Simulation summary

| Formula | Space group | Case | Theory | Remark | Result |
|---|---|---|---|---|---|
| rhombohedral Sn₂Ni₂TaY | R3m | - | LAK | - | harmonic mean of the directional hole effective masses 0.672 mₑ |
| In2GaAs3 | C2/m | on the lattice of In2GaSb3 | PBEsol | - | 589 nm reflectivity 61.37 %; RI at 589 nm 3.670; Im(ñ) at 589 nm 4.023; RI at 193 nm 0.768; Im(ñ) at 193 nm 2.058 |
| Ca3C | Cmme | - | HSE06 | - | density of states N(E) averaged over approximately EF ± 0.2 eV 0.594 states/eV per atom |
| trigonal Cu₂IrTe₆ | P3̄1m | - | r²SCAN | - | ΔEf -0.11 eV atom⁻¹ |
| monoclinic AuSbTe | C2/m | - | PBEsol | - | ΔEf -0.05 eV atom⁻¹ |
| cubic CSe₂ | Pa3̄ | under an applied pressure of 1.5 GPa | r²SCAN+rVV10 | - | mean atomic volume 25.9 Å3/atom |
| rhombohedral Ga₃N₂As | R3 | under an applied pressure of 3 GPa | r²SCAN | - | mean atomic volume 14.4 Å3/atom |
| Rb3SbO4 | Imm2 | - | HLE16 | - | average electron effective mass 0.78 mₑ |
| rhombohedral ZnAg₂La₄Mg | R3̄m | uniaxially strained by +0.5% along [0001] | v2-sregTM | - | density of states N(E) averaged over approximately EF ± 0.2 eV 1.179 states/eV per atom |
| Fe3Co2Ni5 | P3m1 | - | r²SCAN | - | density of states N(E) averaged over approximately EF ± 0.2 eV 0.903 states/eV per atom; spin polarization ratio near the Fermi energy -70.78 %; highest spin moment of any atom 2.725 μB |
| orthorhombic PbO | Pnma | - | rev-vdW-DF2 | doubtful: the cell is unstable against strain in DFT | VRH shear modulus G 8.13 GPa; Hill Young's modulus EH 21.99 GPa; νH 0.353 |
| Cr4BC | I422 | - | HSE06 | - | density of states N(E) averaged over approximately EF ± 0.2 eV 0.469 states/eV per atom |
| NbRu5CoAl5 | I-4m2 | - | r²SCAN+rVV10 | - | density of states N(E) averaged over approximately EF ± 0.4 eV 0.528 states/eV per atom |
| tetragonal Cu₂GdP₂ | I4/mmm | - | SevenNet-l3i5 (machine-learned potential) | - | mean atomic volume 16.2 Å3/atom |
| tetragonal Mn₂GeIn | P4/mmm | - | PBEsol | - | net spin moment 0.93 μ_B/atom |
| orthorhombic PbCu₂BeTe₄ | Ama2 | - | HSE06 | doubtful: it includes the strain energy of another functional's geometry | ΔEf -0.22 eV atom⁻¹ |
| tetragonal AlCu₇ | I4/mmm | - | HSE12 | - | density of states N(E) averaged over approximately EF ± 0.2 eV 0.190 states/eV per atom |
| Mg4SiGeO8 | F-43m | -1.5% biaxial strain in the (001) plane | HSE06 | - | calculated minimum direct energy gap 6.163 eV; E(ε) − E(0) 5.133 meV atom⁻¹; mean in-plane stress σ∥ (positive = tensile) -5.590 GPa |
| tetragonal Pt₉FeMo₂ | P4/mmm | - | HSE06 | - | calculated band gap 0.00 eV |
| tetragonal Mn₂EuLaO₆ | P4/mmm | - | HSE06 | - | highest spin moment of any atom 6.456 μB |
| trigonal Sn₂ZrHf₂Se₁₀ | P3̄m1 | - | PET-OMAD-S (machine-learned potential) | doubtful: it includes the strain energy of another functional's geometry | ΔEf -0.93 eV atom⁻¹ |
| monoclinic C₁₂H₄Cl₄S₄ | P2₁/c | under an applied pressure of 4 GPa | r²SCAN+D3(BJ) | - | calculated minimum direct energy gap 2.425 eV |
| Mn4PdPt | Amm2 | on the lattice of Mn4PdNi | r²SCAN | doubtful | net spin moment 0.17 μ_B/atom |
| C10H6Br6N2O2 | P-1 | - | LDA | doubtful: it includes the strain energy of another functional's geometry | ΔEf -0.27 eV atom⁻¹ |